{"formula": "YNi3Si2", "sg": "P63/mmc, No. 194", "case": "neutral vacant Si site, 36 atoms per supercell", "xc": "r2SCAN", "electronic density of states near the Fermi level (within about 0.4 eV) [states/eV per atom]": 0.583}
{"formula": "ordered W0.5Mo0.5 (111) surface", "sg": "Fd-3m, No. 227", "case": "7.3 Å slab", "xc": "HSE06", "vacuum work function [eV]": 4.27}
{"formula": "CoNi5 (010) surface", "sg": "Cmmm, No. 65", "case": "10.4 Å slab", "xc": "optB88-vdW", "vacuum work function [eV]": 4.58}
{"formula": "Ga2Al4N5As", "sg": "Cm, No. 8", "case": "S dopant on a N site (site 2 of 5), sublattice concentration 1/10", "xc": "HSEsol", "electronic density of states near the Fermi level (within about 0.4 eV) [states/eV per atom]": 0.107}
{"formula": "In4Al3P3As4", "sg": "Cm, No. 8", "case": "Ge dopant on an Al site (site 2 of 3), sublattice concentration 1/9", "xc": "GAM", "remark": "doubtful", "total spin magnetic moment of the cell [μB]": 0.333, "largest atomic spin magnetic moment [μB]": 0.049}
{"formula": "Mn6Co5Ni (001) surface", "sg": "Immm, No. 71", "case": "12.0 Å slab", "xc": "HSE06", "total magnetic moment per atom [μ_B/atom]": 2.61}
{"formula": "SnGe5", "sg": "P63mc", "case": "Bi substituting for Ge (site 4 of 5), 1 in 40", "xc": "OFR2", "remark": "doubtful", "total spin magnetic moment of the cell [μB]": 0.022, "largest atomic spin magnetic moment [μB]": 0.001}
{"formula": "Pd4Ga3Ge", "sg": "R3, No. 146", "case": "neutral vacant Pd site (next to 5 Ga, 2 Ge and 6 Pd), 32 atoms per supercell", "xc": "PBEsol", "electronic density of states near the Fermi level (within about 0.4 eV) [states/eV per atom]": 0.239}
{"formula": "Sr6IrRh", "sg": "Amm2", "case": "neutral Sr vacancy (site 4 of 4), 24-atom cell", "xc": "r²SCAN+D3(BJ)", "electronic density of states near the Fermi level (within about 0.4 eV) [states/eV per atom]": 0.558}
{"formula": "ordered Mg0.5Zn0.5O (100) surface", "sg": "P-4m2, No. 115", "case": "11.3 Å slab", "xc": "PBEsol+D3(BJ)", "ionisation energy [eV]": 5.54}
{"formula": "Y2Rh2Au", "sg": "P4/mbm, No. 127", "xc": "PBEsol", "electronic density of states near the Fermi level (within about 0.2 eV) [states/eV per atom]": 0.574, "modulus of rigidity (Hill average) [GPa]": 36.41, "Young's modulus (Voigt–Reuss–Hill average) [GPa]": 99.40, "C11 [GPa]": 168.1, "C12 [GPa]": 118.7, "C13 [GPa]": 95.02}
{"formula": "GaAlSeS", "sg": "P3m1", "case": "sheet, 2 layers", "xc": "r²SCAN+D3(BJ)", "cleavage energy Ecl [J/m²]": 0.28}